First-principles data

| formula | symmetry | system | method | remark | result |
|---|---|---|---|---|---|
| 4H-CSi | - | boron-vacancy pair (B_C–v_Si), on the hexagonal site of Si and the quasi-cubic site of C, magnetic moment 1 μB at charge 0 and 2 μB at charge -1, metastable configuration at charge 0 | DD-r2SCAN | the same atoms are lower as another defect; may be a broken-symmetry spin state; from an extrapolated curve; such barriers missed their lab check, and real ones can be far lower | classical hole capture barrier at charge -1 from the configuration coordinate diagram 1.02 eV |
| AlIr | Pm-3m, #221 | rhenium diffusion by exchange with a vacancy, replacing iridium, with an iridium-site vacancy as its partner | r2SCAN meta-GGA | not checked against measurements; the ideal crystal is unstable in this method; may not be converged with the cell's size | vacancy–solute binding energy, positive for attraction -0.24 eV |
| outward F diffusion at the Si-terminated (112) surface of tetragonal WSi2 | - | subsurface (up to 2.15 Å deep) → surface, most stable site of each, for the weakest-bound F at 4.8 atoms/nm² (4/cell), others still adsorbed | BEEF-vdW + harmonic transition-state theory on rescaled rev-vdW-DF2 geometries and vibrations | not checked against measurements; a host atom moved far off its site; the saddle leads to a state with another adatom moved | log10 of the rate coefficient in 1/s at 200 °C 3.2; log10 of the rate coefficient in 1/s at 300 °C 4.9; log10 of the rate coefficient in 1/s at 400 °C 6.1 |
| reactant complex of the gas-phase insertion Al(CH3CH(CH3)O)(CH3)2 + GeH2 → Al(CH3CH(CH3)O)(GeH2CH3)(CH3) | - | singlet state | ωB97X-D3(BJ) | - | entropy difference ΔS vs. free reactants (298 K, 1 bar) -183.7 J/(mol K); length of the additional Al-H bond between the two reactants 1.81 Å; Mayer bond index of the additional Al–H bond joining the two reactants 0.37; length of the additional O-Ge bond between the two reactants 2.02 Å; Mayer bond index of the additional O–Ge bond joining the two reactants 0.48; sum of Hirshfeld charges on the atoms of the first reactant 0.03 e |
| non-crystalline SiOCN with 11 atom % H (represented by Si40O40N18C10H14) | - | reaction Si-O + HCl → Si-Cl + H-O of one molecule with one Si-O bond, at one 1.62 Å bond picked for a low transition state, with the attacked Si bonded to 3 O and 1 N, and the leaving O to 2 Si at an angle of 111° to the bond, before the molecule comes | r2SCAN+rVV10 | the glass is a bond-switching model | Bader charge on the attacked Si atom 3.22 e; atoms-in-molecules (AIM) net charge of the leaving oxygen -1.63 e |
| the gas-phase abstraction SiCl(CH3)3 + NH2 → SiCl(CH2)(CH3)2 + NH3 | - | - | ωB97M-V//ωB97X-D3(BJ) | - | enthalpy change from reactants to products at 298 K -20.8 kJ mol⁻¹; reaction Gibbs energy ΔrG at 100 °C and 1 bar -26.5 kJ mol⁻¹; reaction Gibbs energy ΔrG at 200 °C and 1 bar -27.9 kJ mol⁻¹; reaction Gibbs energy ΔrG at 300 °C and 1 bar -29.2 kJ mol⁻¹; reaction Gibbs energy ΔrG at 400 °C and 1 bar -30.6 kJ mol⁻¹ |
| cubic Y2O3 | Ia-3 | Mn on Y's site, charge -1, spin 5/2, on the Y site with 6 O at a mean 2.28 Å, about S6 symmetry, nucleus: O with 3 Y at 2.22 to 2.29 Å and 1 Mn at 2.30 Å, 2.3 Å from the atom with the most spin, mean of 6 alike | r2SCAN on HSE06 geometries | in a test radical the isotropic part was over 25% off the all-electron value | isotropic hyperfine interaction with the oxygen-17 nucleus -6.84 MHz; uniaxial hyperfine constant b of the oxygen-17 nucleus (A∥ = a + 2b) -0.87 MHz |
| reaction SiF3-SiH2SiH3 + OH⁻ (Si-Si cleavage, aqueous, Si cluster model) | - | extra explicit waters: 3, etchant: 1 M, mechanism: associative | ωB97M-V/SMD//B3LYP-D4 | this method missed its lab check | electronic energy of the reactant complex relative to the isolated reactants -24.8 kJ mol⁻¹; relative electronic energy of the first intermediate (adduct, separated reactants = 0) -49.0 kJ mol⁻¹; electronic energy of the second transition state (2 hydrogen transfers) with respect to the isolated reactants -48.4 kJ mol⁻¹; electronic energy of the second intermediate (adduct) relative to the isolated reactants -149.4 kJ mol⁻¹; electronic energy of the third transition state relative to the separated reactants (Si-Si breaks) -80.9 kJ/mol; INT3 ΔEel vs. isolated reactants (bond broken, new group bound to the centre) -91.4 kJ mol⁻¹ |
| IrSi | Pnma, #62 | manganese at an interstitial site (Mn_i) | RPBE on r2SCAN geometries | - | local magnetic moment on Mn 1.93 μB |
| reaction Ir(CH2CHCHCH2)(Cp)* → Ir(CH2CHCHCH2)* + (Cp)* on Ir(111) precovered with 7.4 O per nm² | - | simulation cell of 1.61 nm² in the surface plane | harmonic transition-state theory on RPBE//rev-vdW-DF2 | any barrier to entering the layer is left out; DFT didn't follow the whole path; may be too fast, as any rise to the separated fragments isn't counted | log10 of the unblocked reaction probability per gas-surface encounter at 300 °C (no blocking by the layer) -22.1 |
| wurtzite GaN | - | iron-lithium pair (Fe_Ga–Li_i), charge 0, spin 2, about Cs symmetry, nucleus: Ga with 4 N at 1.91 to 1.96 Å, 3.15 Å from the atom with the most spin, mean of 2 alike | r2SCAN on HSE06 geometries | the isotropic part lacks core polarization; in a test radical the isotropic part was over 25% off the all-electron value | Fermi contact term for ⁶⁹Ga 12.5 MHz; Ga-69 dipolar hyperfine constant A_dip (A∥ = A_iso + 2A_dip) 1.03 MHz |
| ordered In0.25Al0.75P | P-43m, #215 | titanium dopant on an indium site (Ti_In), ordered compound, μi set to the pure elements | rev-vdW-DF2 with HSE06 band edges | not checked against measurements | formation energy (EF = Eg/2) 0.04 eV; defect charge state q (EF at midgap) 1 e |
| OH-terminated α-cristobalite SiO2(101) with 4.9 single Si-OH groups per nm² | - | band of the bend of OH bonded to Si (mixed with the Si-O stretch of OH bonded to Si; the 2nd highest in wavenumber of 3 such; one mode per cell) at the reacting site before the step Sn-O-H* + HfCl4 → Sn-O-HfCl3* + HCl (earlier: SnCl4 binds at O-H and loses Cl as HCl, then H2O replaces the grafted group's Cl with OH, releasing HCl (three times)), lateral cell size 1.6 nm² | DFT (PBEsol) | such values missed their lab check in r2SCAN+rVV10 | ν̃_harm 994 cm-1 |
| (001)-oriented monoclinic HfO2 after surface hydroxylation (7.6 × 10¹⁴ OH/cm² in bridging sites) | - | O atom (in MoO2; bonded to Mo, and to Hf of the surface) of the adsorbed product of the step O-H* + O-MoO2Cl* → (O)2MoO2* + HCl (earlier: MoO2Cl2 binds at O-H and loses Cl as HCl), surface coverage 0.95 nm⁻² | PBEsol ΔSCF on r2SCAN+rVV10 geometries | its lab check passed, but had no case like this; the product may have lower forms | O 1s core ionization energy (relative to the vacuum level of the surface with no adsorbate, calibrated using one experimental peak) 535.72 eV; EB(O 1s) − EB(substrate O 1s) 0.31 eV |
| θ-Al2O3 | C2/m | Si on Al's site next to Si on Al's site, in its lowest form at each charge | HSE06 hybrid DFT | its two charges lie on unlike sites or axes; not checked against measurements | ε(2-/0) − Ev 6.28 eV; ∂(ε(0/-2) − E_VBM)/∂P 54 meV/GPa; linear pressure coefficient of E_CBM − ε(0/-2) -9 meV/GPa |
| single platinum adatom on the fluorine-terminated (111) surface of silicon (one fluorine atom per top-layer atom) | - | - | r2SCAN+rVV10 | this method missed its lab check on metal adatoms; the adatom is metastable, as it's lower once it enters or rearranges the surface; it lies within the top layers, so is no ordinary adatom; an idealized termination | adatom adsorption energy, E_ads = E(slab+atom) − E(slab) − E(atom) -5.064 eV |
| F on N's site near the interface of Si3N4 on the polar faces of GaN | - | 1.2 Å into the GaN from interface 1, the Ga face, (0001), of GaN against Si3N4 | r2SCAN meta-GGA | one site in one model; a metastable level in HSE06; the same calculation in HSE06 missed its lab check | +2/+1 trap level above the GaN valence band edge 2.33 eV; +1/0 trap level above the GaN valence band edge 1.74 eV |
| Ti2AlC | P63/mmc | interstitial F, most stable site, F next to 3 Al and 2 Ti, F taken from F2 gas | PBEsol on rescaled r2SCAN geometries | not checked against measurements | solution energy without ZPE correction -2.99 eV; heat of solution with the ZPE correction calculated in r2SCAN -2.99 eV |
| AlF3/α-AlF3(01-12) with one AlF3 unit added | - | ligand transfer F* + Hhfac → hfac* + HF, which hands hfac to the added Al atom (originally bonded to 5 F), lateral cell area of 1.92 nm² | rev-vdW-DF2//r2SCAN+rVV10 | r2SCAN+rVV10 missed its lab check on barriers; a higher saddle may lie on the way; a lower path may exist; the barrier may be largely the molecule's release from another site; the product has a lower form | overall barrier including desorption (largest rise from any state to a later one) 2.27 eV |
| amorphous ternary oxide containing gallium and zinc in a mole ratio of 1 to 5 | - | Zn atom (bonded to 4 O at 1.96 to 2.15 Å), defect-free quenched configuration #7 | LAK on r2SCAN geometries | such values missed their lab check; a learned potential made the glass | ⁶⁷Zn C_Q -15.6 MHz |
| beta-N4Si3 | - | hafnium-vacancy pair (Hf_Si–v_N), charge -2, spin 1/2, on the N site with 3 Si at a mean 1.74 Å, about Cs symmetry, nucleus: Si with 4 N at 1.71 to 1.75 Å, 5.2 Å from the atom with the most spin, mean of 2 alike | DD-PBE0 on HSE06 geometries | - | integrated spin magnetization in the atom's Voronoi volume 0.002 electrons |
| In-Ga-Zn oxide (amorphous, 1:3:2 metal atomic ratio) | - | O atom (neighbours Ga at 1.92 Å (which has 4 O), Ga at 1.94 Å (4 O), Zn at 2.01 Å (3 O), Zn at 2.07 Å (4 O); 3.51 Å from the defect) at an O vacancy holding one H (charge +1; as H on metal; the missing O was bonded to 1 Ga and 3 Zn; nearest metals Zn at 1.9 Å, Zn at 1.9 Å, Ga at 2.4 Å, Zn at 3.0 Å and Ga at 3.4 Å) | r2SCAN meta-GGA | not checked against measurements; a learned potential made the glass; without the cell's charged background, about 0.2 eV higher per unit of positive charge; with the core hole its sign may differ | O 1s binding energy shift in the initial-state approximation, relative to the O mean in the pristine film 0.93 eV; initial-state oxygen 1s core-electron binding energy minus that of the same atom without the defect 0.89 eV |
| bare Ru(0001) surface | - | Cl atom (bonded to Si, and to Ru of the surface; one of 2 alike) of intact adsorbed SiMe2Cl2, surface coverage 0.99 nm⁻² | r2SCAN ΔSCF on r2SCAN+rVV10 geometries | not checked against measurements; at best metastable, as a reacted form is lower | core-level Cl 2p3/2 binding-energy shift (relative to Cl bonded to Si in gaseous SiMe2Cl2, after adding the adsorbate-free surface's work function) -0.41 eV; initial-state part of the Cl 2p3/2 shift (relative to Cl bonded to Si in gaseous SiMe2Cl2, after adding the adsorbate-free surface's work function) 2.14 eV; final-state (screening) part of the Cl 2p3/2 shift (relative to Cl bonded to Si in gaseous SiMe2Cl2, after adding the adsorbate-free surface's work function) -2.55 eV |
| the reaction Si2Cl6* → 2 SiCl3* on Co/Si-terminated CoSi(100) precovered with 1.9 (Cp) per nm² | - | 1.56 nm² cell | harmonic transition-state theory on optB88-vdW//rev-vdW-DF2 | the same calculation in rev-vdW-DF2 missed its lab check on clean surfaces' barriers; the barrier may be far too high, as the path may not begin at the reactant's lowest pose; may be too fast, as any rise to the separated fragments isn't counted | log10 k_fwd (s⁻¹) at 200 °C -2.7; log10 k_fwd (s⁻¹) at 300 °C 0.0; log10 k_fwd (s⁻¹) at 400 °C 1.9; log10 of the unblocked reaction probability per gas-surface encounter at 300 °C (no blocking by the layer) -0.3 |
| V_Ga near the interface of SiO2 on polar GaN surfaces | - | d = 3.9 Å from interface 2 into GaN, (000-1) N-face of GaN abutting SiO2, NN: 4 N | TASK | one site in one model; the defect moves or rebonds away from this site; not converged with the cell's size; the same calculation in HSE06 missed its lab check | defect effective U parameter centered on charge state +1 -0.63 eV |
| MoO2I2/MoSi2(110) (tetragonal phase, Mo/Si-terminated) | - | - | detailed balance with unit sticking on optB88-vdW//rev-vdW-DF2 | the same calculation in rev-vdW-DF2 missed its lab check on binding energies | lg(k_des/s⁻¹) at T = 200 °C -28.2; lg(k_des/s⁻¹) at T = 300 °C -20.1; lg(k_des/s⁻¹) at T = 400 °C -14.5 |
| wurtzite AlN | P63mc, #186 | sulfur-scandium pair (S_N–Sc_Al), minimum-energy configuration at every charge state | HSE06 hybrid DFT | not checked against measurements | shift of the defect formation energy on -1.5% hydrostatic volume change, q = +1, Fermi level pinned at the valence band maximum 375 meV; shift of the defect formation energy on +1.5% hydrostatic volume change, q = +1, Fermi level pinned at the valence band maximum -364 meV; strain-induced shift in formation energy under -2% in-plane biaxial strain on (001), q = +1, EF = E_VBM 775 meV; strain-induced shift in formation energy under +2% in-plane biaxial strain on (001), q = +1, EF = E_VBM -724 meV; change in defect formation energy at -1% strain under uniaxial stress along [100] for charge state +1, most favorable orientation, Fermi level at the VBM 127 meV; change in defect formation energy at +1% strain under uniaxial stress along [100] for charge state +1, most favorable orientation, Fermi level at the VBM -132 meV |
| clean tungsten (110) surface | - | ordered monolayer of the phosphonic acid C11H26NO3P (R-PO(OH)2 → RPO3H* + ½ H2, R = 11-aminoundecyl), molecular coverage 4.72 nm⁻², 1 per periodic cell | rev-vdW-DF2 | this kind of calculation missed its lab check; such tilts were far too large | tail tilt angle θ from the surface normal 33 deg |
| cleavage of the Si–O bond by HF in water for the Si(OH)2F-OSi(OH)3 cluster model of SiO2 | - | extra explicit waters: 2, etchant: 1 M, mechanism: associative | LC-ωPBE-D3(BJ)/SMD//B3LYP-D4 | this method missed its lab check | ΔG of the reactant complex vs. separated reactants (25 °C) 17.9 kJ mol⁻¹; ΔG‡(TS1) vs. separated reactants (Si–F formation + H transfer, 25 °C) 46.3 kJ mol⁻¹; G_rel of the 1st intermediate (adduct, T = 25 °C, referenced to separated reactants) 33.6 kJ mol⁻¹; Gibbs free energy of the second transition state (H transfer) relative to the separated reactants at 25 °C 42.9 kJ mol⁻¹; Gibbs free energy of the second intermediate (adduct) relative to the separated reactants at 25 °C 37.4 kJ mol⁻¹; ΔG(separated reactants → Si-O cleavage TS3) at 25 °C 44.9 kJ mol⁻¹ |
| GaInO4Zn | R3m, #160 | fluorine at an interstitial site (F_i), ordered host, 1×10²⁰ defects per cm³ in charge state -1, excluding free-carrier scattering | PBEsol (partly with r2SCAN force constants) + T-matrix and Boltzmann transport | the same calculation in r2SCAN missed its lab check on dopants that give free carriers; the defect's scattering is probably a little low; the real, disordered material conducts heat much less well | lattice thermal conductivity along the c axis at 300 K 15.1 W/m-K |
| gas-phase ion-pair channel Si(tert-butyl)F3 + e⁻ → SiF3⁻ + tert-butyl cation + e⁻ | - | - | CCSD(T)//ωB97X-D3(BJ) | not checked against measurements | thermodynamic threshold energy at 0 K 8.40 eV |
| Cl-covered RuAl(110) (4.0 Cl/nm² on the terrace) | - | etch step *RuCl + *Cl → RuCl2(g) (the Ru is an adatom, and takes Cl from the terrace), lateral cell area of 1.00 nm² | RPBE//r2SCAN+rVV10 | not checked against measurements; its electronic state is in doubt; r2SCAN+rVV10's magnetism here may be an artefact | barrier height 0.66 eV |